Calculated properties

PZT 50/50 (Pb2ZrTiO6) (space group R3m), Ag interstitial by r²SCAN with HSE06 band edges (remark: a lower state may be missing; a charge may not be stable) -> zero-phonon line for electron capture in charge state +2 2.76 eV, reorganization energy for electron capture by the q = +2 defect 0.98 eV, mean phonon energy of the q → q − 1 electron-capture transition with q = +2 58 meV, lower bound on the Huang–Rhys factor S for electron capture in charge state +2 17.0, classical nonradiative multiphonon (NMP) barrier for electron capture in charge state +2 0.80 eV, emission bandwidth at 300 K for electron capture by a center of charge +2 0.63 eV
HZO (HfZrO4) (space group P21), Ce-for-Hf substitution, alloy with an ordered atomic arrangement by DD-RSH-CAM (remark: not checked against measurements) -> zero-phonon line energy E_ZPL for capture of a hole by the defect with charge -1 4.21 eV, lattice relaxation energy for hole capture by the -1 charge state 1.13 eV, average phonon energy for hole capture in charge state -1 76 meV, S (Huang–Rhys, lower bound) for h⁺ capture at q = -1 14.8, classical NMP hole-capture barrier (initial charge state -1) 2.12 eV, emission peak energy for radiative hole capture in charge state -1 3.09 eV
diamond (carbon), Zn interstitial by DD-RSH-CAM (remark: a lower state may be missing; not converged with the cell's size; this method missed its lab check on levels) -> zero-phonon line energy E_ZPL for capture of a hole by the defect with charge -1 2.84 eV, lattice relaxation energy for hole capture by the -1 charge state 0.31 eV, average phonon energy for hole capture in charge state -1 79 meV, S (Huang–Rhys, lower bound) for h⁺ capture at q = -1 3.9, classical NMP hole-capture barrier (initial charge state -1) 5.24 eV, emission peak energy for radiative hole capture in charge state -1 2.53 eV
ferroelectric LiTaO3 (space group R3c), Er on Ta's site by r²SCAN with HSE06 band edges -> zero-phonon line for electron capture in charge state +2 4.04 eV, reorganization energy for electron capture by the q = +2 defect 3.44 eV, mean phonon energy of the q → q − 1 electron-capture transition with q = +2 47 meV, lower bound on the Huang–Rhys factor S for electron capture in charge state +2 73.7, classical nonradiative multiphonon (NMP) barrier for electron capture in charge state +2 0.03 eV